Simulation summary

Formula	Symmetry	System	Theory	Result
TiRhP (titanium rhodium phosphide)	F-43m, #216	-	HLE17	theoretical energy band gap 0.88 eV
Al1 As1 H1 Na1	P6_3mc, #186	under 6 GPa pressure	PBE0	theoretical minimum direct band gap 4.304 eV
Mn2IrGe (manganese iridium germanide)	P4/mmm, #123	-	PET-OMat-S (machine-learned potential)	bulk modulus K 141 GPa
Ca3SnSe4 (calcium tin selenide)	P4/mmm, #123	under biaxial strain of -2.4% in the (001) plane	DFT-PBEsol	E_strained − E_unstrained 14.00 meV per atom; ⟨σ_∥⟩ (tension positive) -3.876 GPa